DFT results

MP2 (PySCF) run on H₃SiH₂Si-OH bond activation by insertion of SiHCl finished: binding energy (BE) of the intermediate complex = 65.12 kJ mol⁻¹, insertion TS energy relative to isolated reactants = -35.03 kJ mol⁻¹, net energy change from reactants to products = -222.42 kJ mol⁻¹
r²SCAN (VASP, relaxed) run on Sn for Si in plane 5 (site 1, with 4 Si as neighbours) at a contact of amorphous Ti0.50Si0.50 on Si, sample 23 finished: E_seg (bulk → site) = 0.0577 eV, n-SBH change = -0.0252 eV, extra volume due to the impurity atom = 7.38 Å3
r²SCAN (VASP, four layers) run on O/Co(1 ML)/Re(0001) (ε = -3%) finished: O chemisorption energy at 1/4 ML = -3.06 eV, differential O chemisorption energy (1/4 → 1/2 ML) = -2.46 eV, differential O chemisorption energy (1/2 → 1 ML) = -1.49 eV
DFT-HSE06 run on C hopping along CH2(for O)-Ge(for Si⁴⁺)-O at a Si(110)/SiO2 interface, model D (around 18: Si-O-Si 130° and 127°) finished: ΔE_f referenced to the same atom in the Si crystal = -0.0498 eV, final-state energy relative to the initial state of the hop = 4.18 eV